Computed values

According to DFT (r2SCAN), a neutral germanium vacancy in WMoGeSi3 (Amm2) (36-atom cell, from the pure elements) has a formation energy E_f of 2.08 eV. At the PET-OMat-S (machine-learned potential) level, neutral antisite selenium on the tin sublattice in ZrSnSe4 (Imma) (24-atom cell, from the pure elements) shows a formation energy E_f of 1.53 eV. At the DFT (PBEsol) level, neutral antisite molybdenum on the tantalum sublattice in TaWMoN3 (R3) (24-atom cell, from the pure elements) shows a formation energy E_f of 1.61 eV. At the MACE-MPA-0 (machine-learned potential) level, a neutral Al-on-Bi antisite (site 2 of 2) in ScBi2AlO6 (R3) (30-atom cell, from the pure elements) shows a formation energy E_f of -2.06 eV. At the PET-MAD-S 1.6 (machine-learned potential) level, neutral antisite silicon on the tin sublattice (next to 4 Sn) in SiSn (P3m1) (24-atom cell, Si-rich) shows a formation energy E_f of 0.36 eV. According to r2SCAN+D3(BJ), a neutral copper vacancy in AgCuIn4 (I422) (24-atom cell, from the pure elements) has a formation energy E_f of 0.29 eV. According to vdW-DF-cx, a neutral O interstitial in graphite (C) (P63/mmc) (36-atom cell, from the pure elements) (remark: doubtful: it includes the strain energy of another functional's geometry) has a formation energy E_f of 1.89 eV. According to DFT (r2SCAN), a neutral Mo vacancy (site 2 of 2) in NbMo3N4 (P-6m2) (32-atom cell, from the pure elements) (remark: doubtful: it includes the strain energy of another functional's geometry) has a formation energy E_f of 0.47 eV. According to PET-OMat-S (machine-learned potential), a neutral titanium vacancy (site 3 of 3) in TaTi3Si4 (Pmmm) (32-atom cell, from the pure elements) has a formation energy E_f of 2.23 eV. According to r2SCAN+D3(BJ)-ATM, a neutral oxygen vacancy (next to 2 Ga) in Sc2InGaO6 (Cm) (30-atom cell, from the pure elements) has a formation energy E_f of 5.38 eV. According to DFT (PBEsol), a neutral Nb-on-Ti antisite (site 1 of 2) in HfNbTi2O8 (P1) (36-atom cell, from the pure elements) has a formation energy E_f of 1.62 eV. According to BLYP, a neutral potassium vacancy in α-KHF2 (32-atom cell, from the pure elements) has a formation energy E_f of 6.92 eV.